Computed values

When a surface N atom (bonded to 4 Al; 0.1 Å below the adsorbate-free surface's top heavy atom) beside intact adsorbed Mo(CO)6 on clean AlN(10-10) surface (adsorbate coverage of 1.08 per nm²) is calculated with PBEsol ΔSCF on r2SCAN+rVV10 geometries (remark: its lab check passed, but had no case like this; a bond of the surface opens), the N 1s binding energy (referenced to the vacuum level of the adsorbate-free surface, calibrated to one measured line) is 401.32 eV and the E_B(N 1s) − E_B(substrate N 1s) is -0.03 eV.
We ran r2SCAN ΔSCF on r2SCAN+rVV10 geometries on an N atom (in C6H18N3Ti; bonded to 2 C and Ti, and to Ta of the surface; one of 2 alike) of the adsorbed product of the step Ti(NMe2)4 → Ti(NMe2)3* + NMe2* on pristine Ta(110) (adsorbate coverage of 0.81 per nm²) (remark: its lab check passed, but had no case like this; the product may have lower forms) and found that its E_B(N 1s) (E_F = 0, calibrated to one experimental line) is 398.58 eV.
When a surface N atom (bonded to 2 H and 2 Si; donating an H bond to Br; 0.1 Å below the adsorbate-free surface's top heavy atom) beside reacted HBr (split into Br (with no bond to the surface) and H (on N)) on β-Si3N4(0001) with 6.0 Si-H and 6.0 NH per nm² (adsorbate coverage of 0.67 per nm²) is calculated with HSE06 ΔSCF on r2SCAN+rVV10 geometries (remark: its lab check passed, but had no case like this; other products may be lower), the N 1s binding energy (referenced to the vacuum level of the adsorbate-free surface, calibrated to one measured line) is 404.15 eV and the E_B(N 1s) − E_B(substrate N 1s) is 2.66 eV.
When an N atom (bonded to 2 C and Hf, and to In of the surface) of intact adsorbed HfCp(NMe2)3 on bare InP(110) (coverage 0.68 per nm²) is calculated with HSE06 ΔSCF on r2SCAN+rVV10 geometries (remark: its lab check passed, but had no case like this), the N 1s binding energy (referenced to the vacuum level of the adsorbate-free surface, calibrated to one measured line) is 403.35 eV.
We ran HSE06 ΔSCF on r2SCAN+rVV10 geometries on an N atom (bonded to 2 C and Hf, and to Al of the surface) of intact adsorbed Hf(NEtMe)4 on amorphous Al2O3 with 7.2 OH per nm² (coverage 0.45 per nm²) (remark: its lab check passed, but had no case like this; one small patch, and a learned potential made the glass; the surface is metastable, as it has a lower form; at best metastable, as a reacted form is lower) and found that its N 1s binding energy (referenced to the vacuum level of the adsorbate-free surface, calibrated to one measured line) is 403.45 eV.
We ran r2SCAN ΔSCF on r2SCAN+rVV10 geometries on an N atom (bonded to 2 C and Hf, and to Cu of the surface; one of 3 alike) of intact adsorbed HfCp(NMe2)3 on pristine Cu(100) (adsorbate coverage of 0.99 per nm²) (remark: its lab check passed, but had no case like this) and found that its E_B(N 1s) (E_F = 0, calibrated to one experimental line) is 398.78 eV.
We ran HSE06 ΔSCF on r2SCAN+rVV10 geometries on an N atom (in C8H23N4Ta; bonded to 2 C and Ta) of the adsorbed product of the step O-Ta(NMe2)4* + H → O-Ta(NMe2)3(NMeCH2)* + H2 (earlier: Ta(NMe2)5 binds at O-H and loses NMe2 as HNMe2) on (101) surface of α-cristobalite SiO2 with a single-silanol density of 4.9 nm⁻² (adsorbate coverage of 0.61 per nm²) (remark: its lab check passed, but had no case like this; the product may have lower forms) and found that its N 1s binding energy (referenced to the vacuum level of the adsorbate-free surface, calibrated to one measured line) is 403.94 eV.
When an N atom (in C11H24N3Zr; bonded to 2 C and Zr; one of 2 alike) of reacted ZrCp(NMe2)3 (turned into C11H24N3Zr (with H from the slab, on O)) on Si0.5Ge0.5(100) passivated with OH on the Si end and H on the Ge end of every dimer, switching sides from one dimer to the next in the row (adsorbate coverage of 0.82 per nm²) is calculated with PBEsol ΔSCF on r2SCAN+rVV10 geometries (remark: its lab check passed, but had no case like this; one random arrangement of the alloy; other products may be lower), the N 1s binding energy (referenced to the vacuum level of the adsorbate-free surface, calibrated to one measured line) is 401.90 eV.
We ran r2SCAN ΔSCF on r2SCAN+rVV10 geometries on an N atom (bonded to 2 C and Si) of intact adsorbed SiH3(NiPr2) on fluorinated monoclinic HfO2(-111) surface (18.3 F/nm²) (adsorbate coverage of 0.76 per nm²) (remark: its lab check passed, but had no case like this; the surface is metastable, as it has a lower form; a bond of the surface opens) and found that its N 1s binding energy (referenced to the vacuum level of the adsorbate-free surface, calibrated to one measured line) is 403.85 eV.
We ran RPBE ΔSCF on r2SCAN+rVV10 geometries on an N atom (bonded to 2 H and C, and to Ru of the surface) of intact adsorbed EtNH2 on bare RuAl(110) (coverage 1.00 per nm²) (remark: its lab check passed, but had no case like this) and found that its E_B(N 1s) (E_F = 0, calibrated to one experimental line) is 400.00 eV.
We ran r2SCAN ΔSCF on r2SCAN+rVV10 geometries on an N atom (in C2H6N; bonded to 2 C, and to 2 Co of the surface) of the adsorbed product of the step Ti(NMe2)4 → Ti(NMe2)3* + NMe2* on bare Co(0001) (coverage 1.19 per nm²) (remark: its lab check passed, but had no case like this; the product may have lower forms) and found that its E_B(N 1s) (E_F = 0, calibrated to one experimental line) is 397.97 eV.
We ran PBEsol ΔSCF on r2SCAN+rVV10 geometries on an N atom (bonded to 3 Pt of the surface) of adsorbed atomic N on pristine Pt(111) (adsorbate coverage of 0.94 per nm²) and found that its E_B(N 1s) (E_F = 0, calibrated to one experimental line) is 397.74 eV.
When an N atom (bonded to 3 C, and to Zr of the surface) of intact adsorbed NMe3 on bare monoclinic ZrO2(-111) (coverage 0.75 per nm²) is calculated with r2SCAN ΔSCF on r2SCAN+rVV10 geometries (remark: its lab check passed, but had no case like this), the N 1s binding energy (referenced to the vacuum level of the adsorbate-free surface, calibrated to one measured line) is 405.35 eV.
We ran r2SCAN ΔSCF on r2SCAN+rVV10 geometries on an N atom (bonded to 2 C and Hf; N-C 1.40 to 1.46 Å, N-Hf 2.11 Å; one of 3 alike) of intact adsorbed Hf(NEt2)4 on (2×2)-O_hcp/Ru(0001) at θ_O = 0.25 (adsorbate coverage of 0.57 per nm²) (remark: its lab check passed, but had no case like this) and found that its E_B(N 1s) (E_F = 0, calibrated to one experimental line) is 397.22 eV.
When an added N atom (bonded to 1 Ga at 1.83 Å and 3 Zn at 1.99 to 2.05 Å; 1.9 Å into the amorphous InGaZn4O7 from the interface) at an O vacancy with 2 N in place of 2 O beside it (charge +6; 1.3 Å into the amorphous InGaZn4O7 from the interface) in a stack of amorphous HfO2 on amorphous InGaZn4O7 is calculated with r2SCAN ΔSCF on HSE06 geometries (remark: atoms' shifts narrowly missed their lab check; one small model of the interface; includes a wider rearrangement of the stack; an unsure alignment; atoms move off their sites; the defect has rebonded away from its first site), the XPS binding energy of N 1s from the valence-band edge of amorphous InGaZn4O7, with single-line calibration to experiment is 395.67 eV.
We ran PBEsol ΔSCF on r2SCAN+rVV10 geometries on an N atom (in C2H6N; bonded to 2 C, and to 2 W of the surface) of the adsorbed product of the step Ta(NMe2)5 → Ta(NMe2)4* + NMe2* on pristine W(110) (adsorbate coverage of 0.88 per nm²) (remark: its lab check passed, but had no case like this; the product may have lower forms) and found that its E_B(N 1s) (E_F = 0, calibrated to one experimental line) is 398.96 eV.